Computed values

Task: estimate the TASK on r2SCAN geometries result for Mo-substituted rutile GeO2 (P42/mnm) ([Mo] = 2.2×10²¹ cm⁻³, 6.25% of Ge sites) (periodic dopants in charge state q = 0, undoped lattice parameters from r2SCAN, w/o SOC) (remark: not checked against measurements).
Answer: calculated mean energy of the lowest majority-channel dopant-induced gap band relative to the valence-band maximum 1.27 eV, calculated EIB,bottom − EV for the lowest majority-spin impurity band in the gap 1.17 eV, calculated EIB,top − E_VBM for the lowest majority-spin in-gap impurity band 1.35 eV, fractional occupation of the lowest-energy majority-spin impurity band in the gap 100 %, percentage of the lowest majority-spin impurity band in the gap residing on Mo 80 % and weight on atoms neighboring Mo of the lowest majority-spin impurity band in the band gap 7 %